Computed values

Compound & Symmetry & Case & Method & Result \\
\hline
antifluorite Li$_2$Te & - & uniaxial strain ∥ [001]: +2.25% & rSCAN & strain energy E$_s$ 1.433 meV per atom; applied uniaxial stress (σ > 0 for tension) 0.918 GPa \\
AsNb$_2$P & Pc, monoclinic & +1.5% [001] uniaxial strain, lateral dimensions fixed & MACE-MPA-0 (machine-learned potential) & strain energy E$_s$ 3.196 meV per atom; applied uniaxial stress (σ > 0 for tension) 4.048 GPa \\
InGaSeTe & R3m & -3% biaxial strain in the (0001) plane & PBE+D3(BJ) & strain energy E$_s$ 14.61 meV per atom; direction-averaged in-plane stress σ$_{ip}$ (positive for tension) -2.729 GPa \\
BiSb$_5$Te$_9$ & - & sheet, uniaxial Δa/a$_0$ = +1%, with a the shortest lattice vector & PET-OMat-S (machine-learned potential) & strain energy E$_s$ 0.534 meV per atom; in-plane uniaxial stress (+ tensile, − compressive) 0.467 N/m \\
MnS & R$\bar{3}$m, rhombohedral & (0001) plane strained biaxially by -0.8% & SevenNet-0 (machine-learned potential) & strain energy E$_s$ 0.751 meV per atom; direction-averaged in-plane stress σ$_{ip}$ (positive for tension) -0.900 GPa \\
CoFe$_2$MnNi$_8$ & Pmm2, orthorhombic & uniaxial strain ∥ [010]: +2.4% & MEAM (force field) & strain energy E$_s$ 3.412 meV per atom; applied uniaxial stress (σ > 0 for tension) 4.073 GPa \\
InGaAlSb3 & P3m1 & +0.75% uniaxial strain along [1-100] & PW91 & strain energy E$_s$ 0.334 meV per atom; applied uniaxial stress (σ > 0 for tension) 0.462 GPa \\
wurtzite SiGe & P63mc & +2.4% biaxial strain in the (10-10) plane & PET-OMat-S (machine-learned potential) & strain energy E$_s$ 12.37 meV per atom; direction-averaged in-plane stress σ$_{ip}$ (positive for tension) 3.663 GPa \\
GaN$_2$Sc & R$\bar{3}$m, rhombohedral & (0001) plane strained biaxially by -0.5% & PET-OMat-S (machine-learned potential) & strain energy E$_s$ 0.760 meV per atom; direction-averaged in-plane stress σ$_{ip}$ (positive for tension) -2.294 GPa \\
β-Co & - & uniaxial strain ∥ [110]: -1% & EAM (force field) & strain energy E$_s$ 0.874 meV per atom; applied uniaxial stress (σ > 0 for tension) -2.535 GPa \\
BGa$_2$P$_3$ & Imm2, orthorhombic & (001) plane strained biaxially by -3% & MACE-MPA-0 (machine-learned potential) & strain energy E$_s$ 11.99 meV per atom; direction-averaged in-plane stress σ$_{ip}$ (positive for tension) -3.673 GPa \\
AgTaO3 & Pm-3m & -1% biaxial strain in the (001) plane & r²SCAN & strain energy E$_s$ 4.598 meV per atom; direction-averaged in-plane stress σ$_{ip}$ (positive for tension) -5.529 GPa \\
AgCs$_2$I$_6$Sb & P4/mmm, tetragonal & (100) plane strained biaxially by +3.6% & SevenNet-l3i5 (machine-learned potential) & strain energy E$_s$ 11.01 meV per atom; direction-averaged in-plane stress σ$_{ip}$ (positive for tension) 0.984 GPa \\
Ag$_3$GeLa$_3$Si$_2$ & P$\bar{6}$, hexagonal & (0001) plane strained biaxially by -1% & r²SCAN & strain energy E$_s$ 1.875 meV per atom; direction-averaged in-plane stress σ$_{ip}$ (positive for tension) -1.172 GPa \\
Co3Pd & R-3m & -2% biaxial strain in the (0001) plane & PET-OMat-S (machine-learned potential) & strain energy E$_s$ 13.49 meV per atom; direction-averaged in-plane stress σ$_{ip}$ (positive for tension) -9.220 GPa \\
BaMg$_2$P$_2$ & P$\bar{3}$m1, trigonal & (0001) plane strained biaxially by +0.75% & PET-OMat-S+D3(BJ) (machine-learned potential) & strain energy E$_s$ 0.999 meV per atom; direction-averaged in-plane stress σ$_{ip}$ (positive for tension) 0.861 GPa \\